Simulation summary

Crystal, Space group, System, Functional, Remark, Energy relative to the R3m ordering with 25% unlike pairs [meV/atom]
Al3In5P8, "R3m, rhombohedral", "R3m ordering, 12% unlike pairs", SevenNet-0 (machine-learned potential), -, 1.482
AlGaP2, "R3m, rhombohedral", "R3m ordering, 12% unlike pairs", GGA-PBEsol, doubtful: it includes the strain energy of another functional's geometry, -0.776